r²SCAN predicts that Cs4RuO5 (#5) has an electron band mass of 27.00 m_0.

r²SCAN predicts that Ca2Pt2Bi (#15) has an electric field gradient Vzz at Pt of 29.9 ×10²¹ V/m² and a Pt-site field-gradient asymmetry parameter of 0.63.

r²SCAN+U+rVV10 shifted to the HSE06 gap gives Cs2WBr4F2 (#12) an energy at which direct absorption first reaches 10 per micrometre of 4.18 eV.

r²SCAN+rVV10 predicts that FrAgAu2S2 (C2/m) has an electric field gradient Vzz at Au of -50.4 ×10²¹ V/m² and an Au-site field-gradient asymmetry parameter of 0.13.

r²SCAN + spin-orbit coupling predicts that Ti2CrPt (#123) has a local orbital moment on Ti for spin quantisation along the c axis of 0.006 μB, a local orbital moment on Cr for spin quantisation along the c axis of 0.004 μB and a chromium orbital moment m_orb for S ∥ a of 0.006 μB.

r²SCAN predicts that Sc2Pd8Au (C2/m) has a magnitude of the Au quadrupole coupling constant of 50.0 MHz and a max. NQR freq. (Au) of 28.4 MHz.

r²SCAN gives YTi5 (P-62m) an energy of the most stable non-altermagnetic spin configuration with respect to the most stable altermagnetic one of 13 meV per magnetic atom.

r²SCAN + spin-orbit coupling predicts that Hf2MoCo (Fm-3m) has a Hf orbital moment for magnetization along [1 1 −1] of -0.011 μB and a Hf orbital moment for magnetization along [1 −1 0] of -0.005 μB.